formula & case & functional & remark & result \\
\hline
amorphous mixed oxide of indium, gallium and zinc in the atomic proportions 3:2:1 & In atom (bonded to 5 O at 2.07 to 2.30 Å) (the 3rd highest in coupling of 3 such), pristine structure from quench run 3 & HSE06 on r2SCAN geometries & such values missed their lab check, which had only other elements; a learned potential made the glass & QCC C_Q for In-115 -284 MHz \\
amorphous mixed oxide of indium, gallium and zinc in the atomic proportions 2:3:1 & In atom (bonded to 5 O; to 4 O without the defect; 2.59 Å from the defect) at interstitial H (charge +1; as a hydroxyl; nearest metals Ga at 2.3 Å, Zn at 2.5 Å, In at 2.6 Å, Ga at 3.0 Å and In at 3.2 Å) & LAK on r2SCAN geometries & such values missed their lab check, which had only other elements; a learned potential made the glass & QCC C_Q for In-115 -214 MHz \\
amorphous mixed oxide of indium, gallium and zinc in the atomic proportions 3:1:1 & In atom (bonded to 5 O; 3.17 Å from the defect) at interstitial H (charge -1; as H on metal; nearest metals In at 1.7 Å, Ga at 2.4 Å, Ga at 2.9 Å, In at 2.9 Å and In at 3.2 Å) & r2SCAN & such values missed their lab check, which had only other elements; a learned potential made the glass; usually not the lowest form at this charge & QCC C_Q for In-115 168 MHz; asymmetry η$_{Q}$ of the quadrupole coupling tensor 0.53 \\
amorphous InGaO_x (In/Ga = 3/1) & In atom (bonded to 6 O at 2.14 to 2.30 Å), pristine structure from quench run 5 & r2SCAN & such values missed their lab check, which had only other elements; a learned potential made the glass; the sign means little, as η is near 1 & QCC C_Q for In-115 179 MHz; asymmetry η$_{Q}$ of the quadrupole coupling tensor 0.97 \\
amorphous InGaO_x (In/Ga = 2/1) & In atom (with a share of the trapped electrons; neighbours O at 2.12, 2.19, 2.20 and 2.27 Å; nearest metal In at 2.77 Å; 3.79 Å from the defect) at interstitial H (charge -1; as a hydroxyl; nearest metals In at 2.4 Å, In at 2.5 Å, In at 2.5 Å, In at 2.6 Å and Ga at 3.0 Å) & r2SCAN & such values missed their lab check, which had only other elements; a learned potential made the glass; metals trap two of the electrons, and in HSE06 such forms are almost never as stable as charge +1; includes a lasting rearrangement of the glass & QCC C_Q for In-115 -195 MHz; asymmetry η$_{Q}$ of the quadrupole coupling tensor 0.14 \\
amorphous InZnO_x (In/Zn = 2/1) & In atom (bonded to 6 O; 2.68 Å from the defect) at interstitial H (charge +1; as a hydroxyl; nearest metals In at 2.6 Å, In at 2.7 Å, In at 3.0 Å, In at 3.1 Å and In at 3.1 Å) & HSE06 on r2SCAN geometries & such values missed their lab check, which had only other elements; a learned potential made the glass; includes a lasting rearrangement of the glass; the sign means little, as η is near 1 & QCC C_Q for In-115 264 MHz \\
amorphous In-Ga-Zn oxide (In:Ga:Zn = 10:1:1) & In atom (bonded to 6 O at 2.14 to 2.28 Å), defect-free, quenched sample 7 & HSE06 on r2SCAN geometries & such values missed their lab check, which had only other elements; a learned potential made the glass & QCC C_Q for In-115 176 MHz \\
amorphous InGaO_x (In/Ga = 1/1) & In atom (neighbours O at 2.05, 2.06, 2.08, 2.22 and 2.23 Å; nearest metal In at 3.29 Å; 2.56 Å from the defect) at interstitial H (charge +1; as a hydroxyl; nearest metals Ga at 2.4 Å, In at 2.6 Å, In at 2.6 Å, In at 2.7 Å and In at 2.9 Å) & HSE06 on r2SCAN geometries & such values missed their lab check, which had only other elements; a learned potential made the glass & QCC C_Q for In-115 212 MHz; asymmetry η$_{Q}$ of the quadrupole coupling tensor 0.55 \\
amorphous In-Zn oxide (In:Zn = 1:2) & In atom (bonded to 5 O; 2.93 Å from the defect) at interstitial H (charge +1; as a hydroxyl; nearest metals Zn at 2.4 Å, Zn at 2.5 Å, Zn at 2.5 Å, In at 2.6 Å and Zn at 2.6 Å) & r2SCAN & such values missed their lab check, which had only other elements; a learned potential made the glass & QCC C_Q for In-115 245 MHz; asymmetry η$_{Q}$ of the quadrupole coupling tensor 0.24 \\
amorphous InZnO_x (In/Zn = 5/1) & In atom (bonded to 6 O; 3.64 Å from the defect) at two interstitial H from a split H2 (charge 0; as one H on metal and a hydroxyl; the metals nearest to either H are In at 1.8 Å, Zn at 2.3 Å, Zn at 2.4 Å, In at 2.8 Å and In at 2.8 Å) & LAK on r2SCAN geometries & such values missed their lab check, which had only other elements; a learned potential made the glass & QCC C_Q for In-115 116 MHz \\
amorphous InZnO_x (In/Zn = 1/1) & In atom (bonded to 6 O; 3.80 Å from the defect) at an O vacancy holding one H (charge -1; as H on metal; the missing O was bonded to 3 In; nearest metals In at 2.1 Å, In at 2.2 Å, In at 2.3 Å, Zn at 3.1 Å and Zn at 3.2 Å) & r2SCAN & such values missed their lab check, which had only other elements; a learned potential made the glass; it may ionize in a larger cell; metals trap two of the electrons, and in HSE06 such forms are almost never as stable as charge +1 & QCC C_Q for In-115 -76 MHz; asymmetry η$_{Q}$ of the quadrupole coupling tensor 0.72 \\
am-In$_{2}$O$_{3}$ & In atom (bonded to 4 O; to 5 O without the defect; 2.19 Å from the defect) at an O vacancy with one H 3.8 Å away (charge -1; as H on metal; the missing O was bonded to 3 In; the metals nearest to the vacant site are In at 1.8 Å, In at 1.9 Å, In at 2.2 Å, In at 3.5 Å and In at 3.5 Å) & r2SCAN & such values missed their lab check, which had only other elements; a learned potential made the glass; it may ionize in a larger cell; metals trap two of the electrons, and in HSE06 such forms are almost never as stable as charge +1 & QCC C_Q for In-115 -369 MHz; asymmetry η$_{Q}$ of the quadrupole coupling tensor 0.68 \\
amorphous mixed oxide of indium, gallium and zinc in the atomic proportions 2:1:1 & In atom (bonded to 6 O; 2.87 Å from the defect) at an O vacancy holding one H (charge -1; as H on metal; the missing O was bonded to 1 In, 2 Ga and 1 Zn; nearest metals Ga at 1.6 Å, Ga at 1.6 Å, Zn at 2.1 Å, In at 2.1 Å and In at 3.7 Å) & LAK on r2SCAN geometries & such values missed their lab check, which had only other elements; a learned potential made the glass; it may ionize in a larger cell; metals trap two of the electrons, and in HSE06 such forms are almost never as stable as charge +1 & QCC C_Q for In-115 -203 MHz \\
amorphous In-Ga-Zn oxide (In:Ga:Zn = 1:4:1) & In atom (bonded to 6 O at 2.06 to 2.52 Å), defect-free, quenched sample 4 & r2SCAN & such values missed their lab check, which had only other elements; a learned potential made the glass & QCC C_Q for In-115 -164 MHz; asymmetry η$_{Q}$ of the quadrupole coupling tensor 0.74 \\
amorphous InGaO_x (In/Ga = 1/2) & In atom (bonded to 6 O; 3.90 Å from the defect) at an O vacancy holding one H (charge -1; as H on metal; the missing O was bonded to 3 Ga; nearest metals Ga at 1.6 Å, In at 2.2 Å, Ga at 2.3 Å, Ga at 2.9 Å and Ga at 3.4 Å) & r2SCAN & such values missed their lab check, which had only other elements; a learned potential made the glass; metals trap two of the electrons, and in HSE06 such forms are almost never as stable as charge +1 & QCC C_Q for In-115 -143 MHz; asymmetry η$_{Q}$ of the quadrupole coupling tensor 0.55 \\
amorphous mixed oxide of indium, gallium and zinc in the atomic proportions 2:1:3 & In atom (with a share of the trapped electrons; neighbours O at 2.23, 2.25, 2.32 and 2.40 Å; nearest metal Zn at 2.98 Å; 1.75 Å from the defect) at an O vacancy holding one H (charge -1; as H on metal; the missing O was bonded to 2 In and 2 Zn; nearest metals Zn at 1.5 Å, In at 1.7 Å, Zn at 2.1 Å, In at 2.5 Å and In at 3.5 Å) & r2SCAN & such values missed their lab check, which had only other elements; a learned potential made the glass; it may ionize in a larger cell; metals trap two of the electrons, and in HSE06 such forms are almost never as stable as charge +1 & QCC C_Q for In-115 -185 MHz; asymmetry η$_{Q}$ of the quadrupole coupling tensor 0.25 \\